Formula; Symmetry; Functional; Calculated energy gap [eV]
tetragonal Rb4Mg3F10; No. 139; DFT-r2SCAN; 7.60
rhombohedral Na2SeI6; No. 148; DFT-HSE06; 2.32